[r²SCAN+D3(BJ)] monoclinic HfTaS2Se2 in C2/m, #12, under biaxial strain of -0.75% in the (100) plane: density of states N(E) averaged over approximately EF ± 0.2 eV = 0.338 states/eV per atom, ΔE vs. the undeformed cell = 1.469 meV/atom, average in-plane normal stress (+ tensile, − compressive) = -1.370 GPa
[GAM] triclinic CuS2O7 in P-1, #2, external pressure of 3 GPa: largest single-site spin moment (m_max) = 0.633 Bohr magnetons
[mBEEF] Hf5N4 in I4/m, -3.6% biaxial strain in the (110) plane, other dimensions held (remark: doubtful: the k-mesh, or the interpolation on it, may be too coarse): density of states N(E) averaged over approximately EF ± 0.2 eV = 0.424 states/eV per atom
[DFT-HSE06] monoclinic Mn3AlTe6 in Pm, #6, external pressure of 1.5 GPa: total magnetic moment per atom = 1.21 Bohr magnetons per atom
[DFT-HSE06] tetragonal calcium disilicide in P4_2/mnm, #136 (remark: doubtful: it includes the strain energy of another functional's geometry): heat of formation = 0.40 eV atom⁻¹ [observed: CaSi2 (R-3m): formation enthalpy = -151.04 kJ/mol]
[DFT-r2SCAN] trigonal BaRhO6Br in P312, #149: second-order elastic constant C44 = 36.32 GPa, isotropic Poisson ratio (VRH) = 0.315, longitudinal wave velocity of the polycrystalline aggregate = 5.508 km/s, transverse acoustic velocity vT in polycrystalline form = 2.864 km/s, θD from elastic constants = 390.7 K
[GAM] tetragonal Sn4HgSe5 in I4/mmm, #139: atomic volume = 30.3 A^3/atom
[DFT-PBEsol] tetragonal MnPtCo2 in P4/mmm, #123: total magnetic moment per atom = 0.69 Bohr magnetons per atom
[DFT-PBEsol] triclinic Cu2HgSnS2Se2 in P1, #1, external pressure of 2 GPa: R(589 nm) = 33.26 %, optical constant n at 589 nm = 3.215, 589 nm extinction coefficient = 1.226, optical constant n at 193 nm = 1.971, 193 nm extinction coefficient = 1.874
[r²SCAN+rVV10] orthorhombic Au2Cu3NiSn2 in Amm2, #38: density of states N(E) averaged over approximately EF ± 0.2 eV = 0.386 states/eV per atom
[DFT-PBEsol] K2NaUBr6 in Fm-3m: total magnetic moment per atom = 0.30 Bohr magnetons per atom
[DD-RSH-CAM] BaCaPH in P63mc: calculated direct band gap = 2.844 eV